Compound & Space group & Case & Functional & Result \\
\hline
TiZrC2 & P4/mmm & - & rev-vdW-DF2 & elastic Debye temperature 783.3 K \\
B$_4$N$_3$As & Pmm2, no. 25 & biaxially strained by +1% in the (100) plane & PBE+D4 & density of states within about 0.2 eV of the Fermi level 0.059 states/eV per atom \\